[r2SCAN] NaGdGeO4 (Pnma) (remark: without LO-TO splitting): top optical phonon = 832 cm-1
[r2SCAN+rVV10] Ba(O2)5 (P4/mcc) (remark: has imaginary modes; without LO-TO splitting): top optical phonon = 1574 cm-1
[r2SCAN] LiCu2P2 (I4/mmm): plasma energy = 4.9 eV, root mean square Fermi speed = 0.84 ×10⁶ m/s, coupling weighted logarithmic mean phonon energy = 19 meV, coupling weighted root mean square phonon energy = 26 meV, lambda times mean square phonon energy = 150 meV², phonon energy below which half of lambda lies = 18 meV
[r2SCAN] CoSbS3 (Pnma), temperature: 600 K: cubic forces at classical thermal displacements percent of harmonic = 23, four phonon percent of heat carrying phonons scattering = 20, tunnelling percent of conductivity = 14
[r2SCAN] PbSbO2I (Cmcm): band gap's slope at 300 K (by vibrations at a fixed lattice) = -0.46 meV/K, band gap's zero point shift (by vibrations at a fixed lattice) = -191 meV, band gap's shift at 300 K (by vibrations at a fixed lattice) = -273 meV
[r2SCAN] Li6Gd(BO3)3 (P21/c): rms displacement along one axis at 298 K (Li) = 0.120 Å, rms displacement along one axis at 298 K (Gd) = 0.070 Å, rms displacement along one axis at 298 K (B) = 0.081 Å, rms displacement along one axis at 298 K (O) = 0.097 Å
[r2SCAN] CaCu5-type SrCu5 (remark: without LO-TO splitting): top optical phonon = 244 cm-1
[r2SCAN+U] Ni2Co3O8 (P-1): mean phonon frequency (Ni) = 245 cm-1, mean phonon frequency (Co) = 348 cm-1, mean phonon frequency (O) = 508 cm-1
[r2SCAN] kagome Fe3Sn2 (remark: without LO-TO splitting): top optical phonon = 262 cm-1
[r2SCAN] Mg2Pt (I4/mcm): thermal pressure at 300 K (a) = 2.8 MPa/K, thermal pressure at 300 K (b) = 2.8 MPa/K, thermal pressure at 300 K (c) = 2.5 MPa/K
[r2SCAN+rVV10] BaCaMgSbP (Cmc21), temperature: 300 K: lattice thermal conductivity (a) = 3.8 W/(m K), lattice thermal conductivity (b) = 2.0 W/(m K), lattice thermal conductivity (c) = 2.2 W/(m K)
[r2SCAN] BaGeB2Se6 (P1), temperature: 300 K: frequency below which heat is carried in 100 nm grains (50%) = 41 cm-1, frequency below which heat is carried in 100 nm grains (90%) = 128 cm-1